According to PET-MAD-S 1.6+D3(BJ) (machine-learned potential), LaBiV2O8 [I-4m2] has an excess enthalpy over a mechanical mixture of I41/amd BiVO4 and I41/amd LaVO4 of 10.10 meV atom⁻¹.